At the transition-state theory on r2SCAN+rVV10 level, the etch step (*O)SiF3 + NH3(g) → *OH + SiF3(NH2)(g) (NH3 breaking the last Si-O back bond; once the site has reacted with 1 HF) on hydroxylated (0001) surface of α-quartz SiO$_2$ with 9.7 geminal Si-OH groups per nm² (cell area 1.44 nm²) (remark: this method missed its lab check on barriers; a higher saddle may lie on the way; the products lie above the transition state) shows a log10(r/s⁻¹) for barrier crossing per vacant site from the gas at 1 Torr and 250 °C of -4.7, a log10(r/s⁻¹) for barrier crossing per vacant site from the gas at 1 Torr and 600 °C of -1.9, a log10 of the forward rate constant (s⁻¹) at 25 °C, starting from the adsorbed reactant of -11.9, a log10 of the forward rate constant (s⁻¹) at 250 °C, starting from the adsorbed reactant of -1.6 and a log10 of the forward rate constant (s⁻¹) at 600 °C, starting from the adsorbed reactant of 3.8.

At the transition-state theory on HSE06-D3(BJ)//r2SCAN+rVV10 with a CCSD(T) cluster correction level, the etch step (*Si)2SiCl2 + HF(g) → (*Si)SiCl2F + *SiH (HF breaking the Si-Si back bond; once the site has reacted with 1 Cl2) on (2×1)-reconstructed Si(100) surface with each dimer atom capped by a single Cl (cell area 1.18 nm²) (remark: r2SCAN+rVV10 missed its lab check on barriers; includes the strain of a crowded layer) shows a log10(r/s⁻¹) for barrier crossing per vacant site from the gas at 1 Torr and 25 °C of -19.2, a log10(r/s⁻¹) for barrier crossing per vacant site from the gas at 1 Torr and 250 °C of -9.9, a log10(r/s⁻¹) for barrier crossing per vacant site from the gas at 1 Torr and 600 °C of -4.9 and a log10 of the forward rate constant (s⁻¹) at 25 °C, starting from the adsorbed reactant of -12.0.

At the transition-state theory on HSE06-D3(BJ)//r2SCAN+rVV10 level, the reaction SiHCl3(g) → SiHCl2* + Cl* (dissociative adsorption) at the two atoms of one dimer (bare Si and bare Si) on otherwise H-covered Si0.5Ge0.5(001)-2×1 (2.46 nm² cell) (remark: r2SCAN+rVV10 missed its lab check on barriers; one random arrangement of the alloy) shows a log10(rate/s⁻¹) per free site from the gas at 1 Torr, 400 °C of 3.1, a log10(rate/s⁻¹) per free site from the gas at 1 Torr, 600 °C of 2.7, a log10(rate/s⁻¹) per free site from the gas at 1 Torr, 800 °C of 2.5, a log10(rate/s⁻¹) per free site from the gas at 1 Torr, 1000 °C of 2.4, a base-10 logarithm of the rate constant (s⁻¹) at 400 °C, with the adsorbed state as the initial state of 10.0 and a base-10 logarithm of the rate constant (s⁻¹) at 600 °C, with the adsorbed state as the initial state of 10.4.

At the transition-state theory on r2SCAN+rVV10 level, the reaction AsH3(g) → AsH2* + H* (dissociative adsorption) at the two atoms of one dimer (bare As and bare As) on clean GaAs(001)-c(4×4)β surface (central member of a block of dimers, supercell area 1.28 nm²) (remark: this method missed its lab check on barriers) shows a log10(rate/s⁻¹) per free site from the gas at 1 Torr, 400 °C of -7.5, a log10(rate/s⁻¹) per free site from the gas at 1 Torr, 550 °C of -5.5, a log10(rate/s⁻¹) per free site from the gas at 1 Torr, 700 °C of -4.1, a base-10 logarithm of the rate constant (s⁻¹) at 400 °C, with the adsorbed state as the initial state of 0.2 and a base-10 logarithm of the rate constant (s⁻¹) at 550 °C, with the adsorbed state as the initial state of 2.4.